DFT results

crystal  system  theory  remark  Hirshfeld spin density on the CO ligand  Hirshfeld spin density on py
gaseous CoCp(CO)(py)  name: carbonyl(cyclopentadienyl)(pyridine)cobalt  ωB97X-D3(BJ)  a ground state's spin is unsure  -0.08  0.06